Calculated properties

Calculations on YAuO2 in P63/mmc (+1% biaxial strain in the (0001) plane, other dimensions held) with PBEsol yield a strain energy per atom of 2.177 meV/atom and a mean biaxial stress (tension positive) of 2.375 GPa.
Calculations on tetragonal NbFe2Ni5 in I4/mmm with PET-OMat-S (machine-learned potential) yield an elastic stiffness coefficient c44 of 114.6 GPa, a ν (Hill average) of 0.310, a polycrystalline P-wave velocity of 5.615 km/s, an isotropic aggregate V_S of 2.946 km/s and a θ_D^el of 430.0 K.
Calculations on GeGaF5 in C2/c (on the lattice of SnGaF5) with PBEsol yield an optical transition energy (median) of 8.257 eV.
When ZnSe (F-43m) is measured, the formation enthalpy is -38 kcal/mol (298 K). With r2SCAN, we obtain for wurtzite ZnSe in P63mc (started as wurtzite) an E_f of -0.8 eV/atom.
With MACE-MPA-0 (machine-learned potential), we obtain for Y3Ni4Si4 in Immm a wavenumber of the lowest-lying optical phonon at the Brillouin zone centre (negative if imaginary) of 80.66 cm^-1.
Calculations on monoclinic ordered NbBr3.5Cl0.5 in Cm with PBE0-1/3 yield a calculated band gap of 3.1 eV.
With r2SCAN, we obtain for tetragonal MgPt4PdSb in P4/mmm (+0.75% equibiaxial strain in (001)) a cell volume per atom of 17 Å^3/atom.
Calculations on rhombohedral CsLaS2 in R-3m (+0.8% equibiaxial strain in (11-20)) with r2SCAN (remark: doubtful) yield a hole eff. mass (directional harmonic avg.) of 0.852 mₑ.
Calculations on monoclinic Al2SeSCl2 in Pm with HSE06+D3 yield a minimum first-shell coordination distance d_min of S of 2.299 angstrom and a maximum distance from S to its first-shell neighbors of 2.314 angstrom.
Calculations on tetragonal Ta4Re in I4/m (under 10 GPa pressure) with r2SCAN yield a cell volume per atom of 17 Å^3/atom.
With MS-B86bl, we obtain for PbHgSSe in P3m1 a cell volume per atom of 33 Å^3/atom.
Calculations on La5Ga4 in C2/m with HSE06 (remark: doubtful: it includes the strain energy of another functional's geometry) yield an E_f of -0.6 eV/atom.
With LDA, we obtain for orthorhombic ordered Ba0.25Sr0.75Se0.25Te0.75 in Amm2 (-1% equibiaxial strain in (010)) a calculated band gap of 1.5 eV.
With TASK, we obtain for In4GaB2N7 in Imm2 a calculated band gap of 1.0 eV.
Experiment gives unstrained Sb2S3 (Pnma) a smallest direct gap of 1.72 eV (single crystal, direct, optical absorption). With r2SCAN+rVV10, we obtain for orthorhombic diantimony trisulfide (+0.75% equibiaxial strain in (100)) a calculated E_g^dir of 1.556 eV.
With PBEsol, we obtain for tetragonal BaNi2As2 a cell volume per atom of 19 Å^3/atom.
Calculations on tetragonal uranium diarsenide (UAs2) in P4/nmm with MACE-MPA-0 (machine-learned potential) yield an elastic stiffness coefficient c44 of 52.93 GPa, a ν (Hill average) of 0.265, a polycrystalline P-wave velocity of 4.111 km/s, an isotropic aggregate V_S of 2.325 km/s and a θ_D^el of 278.2 K.
With GW (G0W0 from PBEsol), we obtain for rhombohedral Ba3La4O9 in R3 a calculated band gap of 4.3 eV.
Calculations on trigonal Hf4WSe5Te5 in P3m1 with HSE06 (remark: doubtful: it includes the strain energy of another functional's geometry) yield an E_f of -1.0 eV/atom.
With GFN1-xTB (tight binding), we obtain for a two-dimensional (2D) nanosheet of niobium(IV) sulfide (NbS2) a wavenumber of the lowest-lying optical phonon at the Brillouin zone centre (negative if imaginary) of 126.1 cm^-1.
Calculations on monoclinic Y3Sc3AsTe5 in Cm with PET-MAD-S 1.6 (machine-learned potential) (remark: without LO-TO splitting) yield a top zone-centre optical mode of 249 cm^-1.
With r2SCAN, we obtain for Fe4Ga3Ge in R3 a total magnetic moment per atom of 1.0 μ_B/atom.
Calculations on orthorhombic VOBr3 in Aem2 with r2SCAN+D3(BJ) yield a cell volume per atom of 31 Å^3/atom.
Calculations on TiReS3Se in R3m with rVV10 yield an elastic stiffness coefficient c13 of 11.94 GPa, an elastic stiffness coefficient c33 of 68.11 GPa, an elastic stiffness coefficient c44 of 16.47 GPa, a maximum local spin moment of 0.250 Bohr magnetons and a ν (Hill average) of 0.309.